First-principles data

At the r2SCAN on r2SCAN+rVV10 geometries level, a surface N atom (bonded to 2 H and Si, and to Mg of the adsorbate; 0.8 Å below the adsorbate-free surface's top heavy atom; one of 2 alike) beside intact adsorbed MgCp2 on amorphous Si3N4 with areal densities of 4.3 × 10¹⁴ NH2/cm² and 4.3 × 10¹⁴ NH/cm² (adsorption density 0.86 nm⁻²) (remark: one small patch, and a learned potential made the glass; the surface is metastable, as it has a lower form; partly dissociated, with a bond stretched by over 18%) shows a Bader charge on N in the ground state of -1.69 e, a Bader charge on N in the core-hole state, including the charge of the hole of -1.47 e and a peak-to-peak variation of the initial-state nitrogen 1s shift among like atoms of 0.09 eV.